* RbRu2O6 [P63/mcm]: r2SCAN density 4.40 g/cm3, energy above the convex hull of competing phases 30 meV per atom, atomization energy per atom 4.57 eV atom⁻¹, density of states at the Fermi energy 0.18 per eV per atom
* monoclinic La3GeTe2 [C2/m, No. 12]: r²SCAN+rVV10 density 6.26 g/cm3, energy above the convex hull of competing phases -19 meV per atom, atomization energy per atom 5.28 eV atom⁻¹, density of states at the Fermi energy 0.37 per eV per atom
* monoclinic Ti2Te3 [Cm, No. 8]: PBEsol density 6.67 g/cm3, energy above the convex hull of competing phases 16 meV per atom, density of states at the Fermi energy 0.67 per eV per atom
* Pt5Au3Zn4 [P2/m]: r2SCAN density 16.68 g/cm3, energy above the convex hull of competing phases 45 meV per atom, atomization energy per atom 4.10 eV atom⁻¹, density of states at the Fermi energy 0.26 per eV per atom
* tetragonal CuAlGe2P4 [I-4, No. 82]: r2SCAN density 3.84 g/cm3, energy above the convex hull of competing phases -5 meV per atom, atomization energy per atom 3.90 eV atom⁻¹
* CsTi18Ga6C9O6 [P-31m]: r2SCAN density 4.85 g/cm3, energy above the convex hull of competing phases 46 meV per atom, atomization energy per atom 6.10 eV atom⁻¹, density of states at the Fermi energy 0.51 per eV per atom
* rhombohedral TiNb2C2 [R-3m, No. 166]: r2SCAN density 6.83 g/cm3, energy above the convex hull of competing phases -14 meV per atom, atomization energy per atom 7.32 eV atom⁻¹, density of states at the Fermi energy 0.23 per eV per atom
* tetragonal Sr2Bi [P4/nmm, No. 129]: r2SCAN density 5.43 g/cm3, energy above the convex hull of competing phases 55 meV per atom, atomization energy per atom 2.87 eV atom⁻¹; vs measured: Sr2Bi (La2Sb type, I4/mmm): density = 5.75 g/cm³ (X-ray diffraction)